Computed values

[r²SCAN] trigonal HfZr₂C₂N in P3m1, point defect V_C⁰ (next to 3 Hf and 3 Zr), 24-atom supercell, elemental reference states: formation enthalpy = 2.24 eV
[MS-PBEl] trigonal Zr₂SnPtSe₈ in P3m1, point defect V_Se⁰ (site 1 of 8), 36-atom supercell, elemental reference states (remark: doubtful: it includes the strain energy of another functional's geometry): formation enthalpy = 2.83 eV